Calculated properties

- (010) α-ZrSi surface in #62, 7.5 Å thick film: GGA-PBE electronic density of states near the Fermi level (within about 0.2 eV) 0.453 states/eV per atom
- Cd2ZnSeTe2 in Imm2, (010) surface, 6.6 Å film: r²SCAN ⟨dNN⟩ 2.640 Å, film thickness (nucleus to nucleus) 5.011 Å, minimum interatomic distance 2.484 Å
- MgCdSSe in #156, neutral vacant cadmium site, 36-site supercell, all Δμ = 0 relative to the elemental phases: r2SCAN+rVV10 (remark: doubtful: it includes the strain energy of another functional's geometry) formation enthalpy 4.0 eV
- (110) Heusler Ru2FeSn surface, 4.3 Å thick film: MACE-MPA-0 (machine-learned potential) surface energy γ 1.5 J/m2
- strontium calcium aluminum silicide SrCaAl4Si4 in #10, indium-on-aluminum substitution (site 2 of 2), 25% In substitution: GGA-PBE cell length a 7.344 Å, lattice parameter b 4.261 Å, length of lattice vector c 7.322 Å, average distance from the impurity site to the 4 nearest atoms 2.671 Å, relative change in volume per atom 3.718 %
- PtS2 in P-3m1, sheet, 3 layers: LAK E_vac − E_VBM 5.7 eV
- Ti2HfCN2 in #164: GGA-PBEsol electronic density of states near the Fermi level (within about 0.4 eV) 0.327 states/eV per atom
- ReRu3 in P63/mmc, (0001) surface, 4.3 Å film: optB88-vdW calculated electronic band gap 0.0 eV
- HfSSe in #164, iodine-on-sulfur substitution, site fraction 1/8: HSE (remark: doubtful) total spin moment ms of the cell 0.499 μ_B, largest local spin magnetic moment μ_spin 0.063 μ_B
- magnesium zinc oxide Mg4ZnO5 in #71: rigid-ion Morse (force field) bulk modulus K 172 GPa
- calcium antimonide CaSb2 in #11, (010) surface, 10.7 Å thick film: PET-OMat-S (machine-learned potential) surface energy γ 0.5 J/m2
- (11-20) Ga2Al2PAs3 surface in #160, 3.9 Å thick film: r2SCAN+rVV10 (remark: doubtful: it includes the strain energy of another functional's geometry) surface energy γ 0.8 J/m2